{"formula": "interstitial H in loosely packed, low-density amorphous InGaZnO4 (4.75 g/cm³)", "xc": "r2SCAN meta-GGA", "remark": "a learned potential made the glass; not checked against measurements; the RPA puts such levels lower in energy", "standard deviation σ over samples of the transition energy level ε(+1/-1), based on the energetically preferred site of each charge state, with q = -1 limited to hydride geometries [eV]": 0.11, "standard deviation across samples of the thermodynamic (+1/-1) transition level, each charge state at its most stable site [eV]": 0.16}
{"formula": "electron ionization of gaseous InH with loss of a neutral hydrogen atom to leave In⁺ + 2e⁻", "xc": "CCSD(T)//ωB97X-D3(BJ)", "remark": "not checked against measurements", "thermochemical threshold E_th(0 K) [eV]": 8.21}
{"formula": "amorphous In-Ga-Zn-O (In:Ga:Zn = 1:4:1)", "case": "O atom (neighbours Ga at 1.82 Å (which has 4 O), Ga at 1.94 Å (5 O), Ga at 1.95 Å (4 O); 4.22 Å from the defect) at an O vacancy holding one H (charge 0; as H on metal; the missing O was bonded to 1 In and 3 Ga; nearest metals Ga at 1.8 Å, Ga at 2.0 Å, Ga at 2.4 Å, In at 2.5 Å and Ga at 3.3 Å)", "xc": "HSE06 on r2SCAN geometries", "remark": "a learned potential made the glass; this form is never the stable one in HSE06", "s-orbital spin population in the atom's PAW sphere [electrons]": 0.009, "p-projected spin density integrated over the atomic PAW sphere [electrons]": 0.059}
{"formula": "CaNiGeH", "sg": "P4/nmm, no. 129", "case": "at the r2SCAN equilibrium geometry", "xc": "DFT (PBEsol)", "ρλ along the a axis at constant λ [×10⁻¹⁶ Ω m²]": 10.6, "ρλ along the c axis at constant λ [×10⁻¹⁶ Ω m²]": 120, "ρλ (constant λ, from direction-averaged σ) [×10⁻¹⁶ Ω m²]": 15.2}
{"formula": "bare Cu(111)", "case": "reaction HfCp(NMe2)3 → Hf(C5H5)(NMe2)2* + NMe2* (HfCp(NMe2)3 = (cyclopentadienyl)tris(dimethylamido)hafnium) at a full inhibitor layer of pyridine (bound by pyridine → C5H4N* + ½ H2; 4.7 per nm²), 1.48 nm² cell, gas at 10 Pa", "xc": "transition-state theory on rev-vdW-DF2//r2SCAN+rVV10", "remark": "not checked against measurements; a surface atom is drawn up, over an unknown barrier; from a constrained structure, not a true saddle; the final products' energy is unknown; with estimated vibrations", "log10 of the net turnover frequency in s⁻¹ at 150 °C, neglecting competing reactions": -40.5, "log10 of the net turnover frequency in s⁻¹ at 250 °C, neglecting competing reactions": -33.8, "log10 of the net turnover frequency in s⁻¹ at 350 °C, neglecting competing reactions": -29.3}
{"formula": "the reaction Al(EtCp)(CH3)* → Al(CH3)* + (EtCp)* on Al-terminated RuAl(100)", "xc": "optB88-vdW//rev-vdW-DF2", "remark": "the same calculation in rev-vdW-DF2 missed its lab check; only an estimate, as no saddle converged", "transition-state energy relative to the adsorbed reactant [eV]": 0.79}
{"formula": "α-cristobalite SiO2(101) with 4.9 Q³ silanols/nm²", "case": "Ti atom (bonded to 4 F, and to 2 O of the surface) of intact adsorbed TiF4, at a coverage of 0.61/nm²", "xc": "PBEsol ΔSCF on r2SCAN+rVV10 geometries", "remark": "not checked against measurements; less sure, as electrons probably drifted into a level that the hole pulls down; less sure for a transition metal in a compound", "Ti 2p3/2 chemical shift referenced to the titanium atom bonded to 4 F in the free TiF4 molecule [eV]": -1.55}
{"formula": "amorphous In-Ga-Zn-O (In:Ga:Zn = 4:1:1)", "case": "O atom (bonded to 3 In and 1 Zn; 3.85 Å from the defect) at interstitial H (charge +1; as a hydroxyl; nearest metals Ga at 2.4 Å, In at 2.6 Å, In at 2.6 Å, In at 2.9 Å and Ga at 3.2 Å)", "xc": "r2SCAN meta-GGA", "remark": "such values missed their lab check; a learned potential made the glass", "¹⁷O C_Q [MHz]": -4.39, "η_Q": 0.44}
{"formula": "polar orthorhombic (Pca21) Hf0.5Zr0.5O2 with Sc on 6.25% of the cation sites and compensating vacancies on 1.56% of the O sites", "case": "(001) film at +2% biaxial strain, one quasi-random Hf15Zr15Sc2O63 cell, uniform polarization reversal with oxygen crossing the cation planes, through Pbcm", "xc": "r2SCAN meta-GGA", "remark": "not checked against measurements", "polarisation switching barrier [meV per formula unit]": 170.1, "reaction energy of polarization switching, E_final − E_initial, without dopant rearrangement [meV per formula unit]": 2.9, "P_sp (half the switching charge along c) [μC cm⁻²]": 71.2}
{"formula": "β-Si3N4", "case": "O_{i} defect, charge +1, spin 1/2, about C1 symmetry, nucleus: Si with 4 N at 1.69 to 1.80 Å, 1.8 Å from the atom with the most spin, the higher in isotropic coupling's size of 2 such", "xc": "HSE06 hybrid DFT", "net spin within the atom's Voronoi cell [electrons]": -0.005, "s-orbital spin population in the atom's PAW sphere [electrons]": -0.002, "p-projected spin magnetization within the atom's PAW sphere [electrons]": -0.006, "integrated d spin density inside the atomic PAW sphere [electrons]": 0.001}
{"formula": "the gas-phase protolysis SiH2I2 + HCOOH → SiH2IOCHO + HI", "xc": "transition-state theory with Eckart tunneling on ωB97M-V//ωB97X-D3(BJ)", "remark": "this method missed its lab check on rates", "log10 of the per-collision reaction probability at 100 °C in the high-pressure limit": -14.7, "log10 of the per-collision reaction probability at 200 °C in the high-pressure limit": -12.7, "log10 of the per-collision reaction probability at 300 °C in the high-pressure limit": -11.4, "log10 of the per-collision reaction probability at 400 °C in the high-pressure limit": -10.5}
{"formula": "Cu⁻ formation from gaseous Cu(NH3) by electron attachment with loss of neutral NH3", "xc": "r2SCAN-D4//ωB97X-D3(BJ)", "remark": "not checked against measurements", "thermochemical threshold E_th(0 K) [eV]": -0.52}